Simulation summary

SevenNet-l3i5 (machine-learned potential) gives AuGaNiPt [#123] (2:2 superlattice) a heat of formation of -0.28 eV per atom. HSE06 predicts that Al2InY [#123] has a heat of formation of -0.45 eV per atom. BEEF-vdW predicts that CuMoTi2 [#123] has a heat of formation of -0.13 eV per atom. HSE06 gives CaRhSi [#129] (remark: doubtful: it includes the strain energy of another functional's geometry) a heat of formation of -0.95 eV per atom. RPA@r2SCAN predicts that 3R-niobium(IV) sulfide has a heat of formation of -1.23 eV per atom. When NbS2 (phase not stated) is measured, the formation enthalpy is -356 kJ/mol (298.15 K). LDA predicts that C2GePTi4 [#187] (remark: doubtful: it includes the strain energy of another functional's geometry) has a heat of formation of -1.01 eV per atom. MACE-MPA-0 (machine-learned potential) gives PdPt2NiSiGe [P3m1] (3 + 3 superlattice) a heat of formation of -0.46 eV per atom. mBEEF gives Ni2PdPtSi2 [#99] (1:1 superlattice) (remark: doubtful: it includes the strain energy of another functional's geometry) a heat of formation of -0.68 eV per atom. r2SCAN predicts that CoIrLiSi [#216] (1:1 superlattice) has a heat of formation of -0.54 eV per atom. PBEsol gives CoPdMnNi [P3m1] (3 + 3 superlattice) (remark: doubtful) a heat of formation of 0.13 eV per atom. RPA@r2SCAN predicts that GePtSiY [#38] (1:1 superlattice) has a heat of formation of -0.88 eV per atom. PET-OMAD-S+D3(BJ) (machine-learned potential) gives AlGa2SbSe4Te2 [#160] (1:1 superlattice) a heat of formation of -0.34 eV per atom. HSE06 predicts that Cr2B [I4/mcm] has a heat of formation of 0.31 eV per atom. rMS-RPBEl predicts that Al2BiP [#166] (remark: doubtful: it includes the strain energy of another functional's geometry) has a heat of formation of -0.07 eV per atom. SevenNet-0 (machine-learned potential) gives NbNiPt [#47] (1:1 superlattice) a heat of formation of -0.46 eV per atom. PET-OMat-S (machine-learned potential) gives Ba2CI2NP [#8] a heat of formation of -1.15 eV per atom. PET-OMAD-S (machine-learned potential) gives Mg4ZnSiAl4 [Pmmm] (1 + 1 superlattice) a heat of formation of 0.03 eV per atom. MACE-MPA-0 (machine-learned potential) predicts that Fe2CoPt2Ni [P4mm] has a heat of formation of -0.10 eV per atom. PBEsol predicts that Cu4GeS6Sn [#1] (2:2 superlattice) has a heat of formation of -0.36 eV per atom. r2SCAN predicts that LiLuPdSi [F-43m] has a heat of formation of -0.73 eV per atom. PET-OMat-S (machine-learned potential) gives CdPRu2 [#63] a heat of formation of -0.26 eV per atom. PET-OMat-S (machine-learned potential) gives Co2GaGe [Fm-3m] a heat of formation of -0.16 eV per atom. MACE-MPA-0 (machine-learned potential) gives Br2ClCsGe [#99] a heat of formation of -1.34 eV per atom. r2SCAN predicts that Cu2InGaO4 [R-3m] (2 + 2 superlattice) has a heat of formation of -1.36 eV per atom. PBEsol predicts that AuBaSn [#62] has a heat of formation of -0.73 eV per atom. r2SCAN+rVV10 predicts that Ge2HfNi2Si2Zr [#25] (1:1 superlattice) has a heat of formation of -0.62 eV per atom. MACE-MPA-0 (machine-learned potential) gives Pb2Hg2S3Se [R3m] a heat of formation of -0.25 eV per atom. r2SCAN+SOC predicts that Ta2TiW [#123] has a heat of formation of 0.01 eV per atom. SG4 gives Mo4Nb [#87] a heat of formation of -0.07 eV per atom. r2SCAN gives LiNbO3-type ZnTiO3 [R3c] a heat of formation of -2.67 eV per atom. In experiments on ZnTiO3 (R-3), the formation enthalpy is -309.1 kcal/mol (298 K). r2SCAN predicts that Mo6Nb4TaTi [#65] (1:1 superlattice) has a heat of formation of -0.13 eV per atom. HSE06 gives BaO4Sr [#12] (1:1 superlattice) a heat of formation of -1.95 eV per atom.